Calculated properties

## the gas-phase reaction SiF3Cl → SiF3 + Cl
a collision-limit estimate on CCSD(T)//PBE0-D3(BJ) results
remark: not checked against measurements
upper-bound log10 k(p→∞) at 200 °C, with k in s⁻¹: -36.7
upper-bound log10 k(p→∞) at 300 °C, with k in s⁻¹: -27.3
upper-bound log10 k(p→∞) at 400 °C, with k in s⁻¹: -20.7